Simulation summary

When an Ir-for-Ga substitution in β-gallia (charge +2, spin 1, on the Ga site with 6 O at a mean 2.00 Å, about Cs symmetry, nucleus: Ga with 4 O at 1.82 to 1.90 Å, 3.41 Å from the atom with the most spin, mean of 2 alike) is calculated with DFT-HSE06 (remark: the isotropic part lacks core polarization), the isotropic ⁶⁹Ga hyperfine coupling a is -7.79 MHz and the axial ⁶⁹Ga hyperfine coupling b (A∥ = a + 2b) is 0.85 MHz.
We ran DFT-HSE06 on N on O's site next to Zn on In's site in bixbyite In2O3 in Ia-3 (charge -1, spin 1/2, on the In site with 6 O at a mean 2.19 Å, about C1 symmetry, nucleus: O with 4 In at 2.17 to 2.20 Å, 2.8 Å from the atom with the most spin) and found that its principal ¹⁷O hyperfine value (smallest in size) is -5.85 MHz, its principal ¹⁷O hyperfine value (middle in size) is -6.30 MHz, its principal ¹⁷O hyperfine value (largest in size) is -21.0 MHz and its core-polarization part of the isotropic ¹⁷O hyperfine coupling is 3.75 MHz.